formula; space group; functional; remark; hole mass (harmonic mean over directions) [m_e]
As₂Mg₂Sr; No. 139; DFT-PBEsol; doubtful: the gap is so narrow that the bands may be inverted; 0.383
Ca4AlGa3O10; Fmm2; DFT-PBEsol; doubtful; 1.376